Calculated properties

Within SevenNet-l3i5 (machine-learned potential), MgCu2SiSe3Te (Cm) is found to have a minimum optical phonon frequency ω_min at the Γ point (imaginary modes negative) of 50.64 cm-1.
Within PET-OMat-S (machine-learned potential), WCu2Ni (P4/mmm) is found to have a minimum optical phonon frequency ω_min at the Γ point (imaginary modes negative) of 91.31 cm-1.
Within PET-MAD-S 1.6+D3(BJ) (machine-learned potential), SrPdCl6 (R-3) is found to have a minimum optical phonon frequency ω_min at the Γ point (imaginary modes negative) of 82.11 cm-1.
Within HISS+SOC, Ba2Ag2SeTeH2 (P4mm) is found to have a minimum optical phonon frequency ω_min at the Γ point (imaginary modes negative) of 48.40 cm-1.
Pd2AgAs (Fm-3m) was studied in PBEsol, where its minimum optical phonon frequency ω_min at the Γ point (imaginary modes negative) equals 105.2 cm-1.
Within HSE06, Zr2AgGa (P4/mmm) is found to have a minimum optical phonon frequency ω_min at the Γ point (imaginary modes negative) of 106.1 cm-1.
Within HSEsol, Ta2PtPd (Cmmm) (ε_biax = +0.5% in the (001) plane) is found to have a minimum optical phonon frequency ω_min at the Γ point (imaginary modes negative) of 58.53 cm-1.
Within PET-OMat-S+D3(BJ) (machine-learned potential), Mg3Cd2ZnSe6 (P3m1) is found to have a minimum optical phonon frequency ω_min at the Γ point (imaginary modes negative) of 23.31 cm-1, a direction-averaged lattice contribution to the thermal conductivity at 300 K of 4.351 W/mK, a 300 K lattice thermal conductivity (LTC) transverse to the c axis of 5.141 W/mK, a c-axis phonon thermal conductivity κph at T = 300 K of 2.769 W/mK and a direction-averaged lattice contribution to the thermal conductivity at 300 K with every element isotopically pure of 4.493 W/mK.
Within CHGNet 0.3.0 (machine-learned potential), Co3Al2Ge2 (Immm) (ε_biax = +1% in the (100) plane) is found to have a minimum optical phonon frequency ω_min at the Γ point (imaginary modes negative) of 53.42 cm-1.
Within PBEsol, VAgSi2 (P4/mmm) is found to have a minimum optical phonon frequency ω_min at the Γ point (imaginary modes negative) of -75.14 cm-1.
beta-InSe was studied in r²SCAN+D3(BJ), where its minimum optical phonon frequency ω_min at the Γ point (imaginary modes negative) equals 16.85 cm-1.
Within GFN1-xTB (tight binding), Ga2Al4PNAs4 (Cm) (+4.5% shear strain between [001] and [010]) is found to have a minimum optical phonon frequency ω_min at the Γ point (imaginary modes negative) of 53.22 cm-1.
Within PBEsol, C11b Ti2Pd (ε_biax = -1.5% in the (110) plane) is found to have a minimum optical phonon frequency ω_min at the Γ point (imaginary modes negative) of 155.6 cm-1.
8H-ZnS (ε_biax = +0.8% in the (11-20) plane) was studied in r2SCAN, where its minimum optical phonon frequency ω_min at the Γ point (imaginary modes negative) equals 33.67 cm-1, its mean clamped-ion dielectric constant equals 5.421 and its mean long-wavelength refractive index equals 2.328. In experiments on unstrained ZnS (phase not stated), the electronic permittivity is 5.13 (single crystal, square of refractive index extrapolated to long wavelength, prism refraction) and the refractive index is 2.35 (nominal, over 0.4-20 um).
Ni5Ge (Cmmm) (fixed Ni5Si cell) was studied in MACE-MPA-0 (machine-learned potential), where its minimum optical phonon frequency ω_min at the Γ point (imaginary modes negative) equals 158.0 cm-1.
PbS2 (R-3m) (fixed SnS2 cell) was studied in rVV10, where its minimum optical phonon frequency ω_min at the Γ point (imaginary modes negative) equals 18.20 cm-1.
Within r2SCAN, NiSbO2 (C2221) ([100] axis strained uniaxially by +2%) is found to have a minimum optical phonon frequency ω_min at the Γ point (imaginary modes negative) of 54.05 cm-1.
Within PBEsol, Be3CdZn2Se6 (P3m1) is found to have a minimum optical phonon frequency ω_min at the Γ point (imaginary modes negative) of 28.96 cm-1, a mean clamped-ion dielectric constant of 6.783, a direction-averaged lattice contribution to the thermal conductivity at 300 K of 6.664 W/mK, a 300 K lattice thermal conductivity (LTC) transverse to the c axis of 8.730 W/mK, a direction-averaged lattice contribution to the thermal conductivity at 300 K with every element isotopically pure of 7.161 W/mK and a mean long-wavelength refractive index of 2.604.
Within PET-MAD-S 1.6 (machine-learned potential), ScHfTi2P2 (I4mm) is found to have a minimum optical phonon frequency ω_min at the Γ point (imaginary modes negative) of 138.0 cm-1.
Within SevenNet-l3i5 (machine-learned potential), MgMnO3 (R-3) (remark: not the ground state) is found to have a minimum optical phonon frequency ω_min at the Γ point (imaginary modes negative) of 224.4 cm-1.
Within PET-OMAD-S (machine-learned potential), Cd3In (Pm-3m) is found to have a minimum optical phonon frequency ω_min at the Γ point (imaginary modes negative) of 58.98 cm-1.
H (Pa-3) (at 4 GPa) was studied in PBEsol+D3, where its minimum optical phonon frequency ω_min at the Γ point (imaginary modes negative) equals 118.0 cm-1.
InSiS3 (P-31m) was studied in LDA, where its minimum optical phonon frequency ω_min at the Γ point (imaginary modes negative) equals 51.46 cm-1, its mean clamped-ion dielectric constant equals 7.654 and its mean long-wavelength refractive index equals 2.767.
Within MACE-MPA-0 (machine-learned potential), SrIrNiP2 (I-4m2) is found to have a minimum optical phonon frequency ω_min at the Γ point (imaginary modes negative) of 76.61 cm-1.